1. BaAg2AlSe4 (I222), neutral Al vacancy, 32-atom cell, from the pure elements: DFT (PBEsol) formation energy 3.99 eV
2. Sc₄BiTe₂S (#47): DFT (PBEsol) (remark: doubtful: the cell and its end members may not have kept one structure) energy of mixing from Sc4BiS3 and Sc4BiTe3 in the Pmmm structure 26.01 meV/atom
3. Hf₂TiSSe₅ (#8), Br on the Se site (Br_Se) (site 5 of 5), site fraction 1/15: r2SCAN+D3(BJ) calculated widest gap near the Fermi level 0.564 eV, calculated gap between filled and empty levels 0.000 eV
4. Sc₃Cu₂Zn₃ intermetallic (#189), neutral Zn-site vacancy (V_Zn), simulation box of 24 atoms: DFT (r2SCAN) density of states within about 0.4 eV of the Fermi level 0.724 states/eV per atom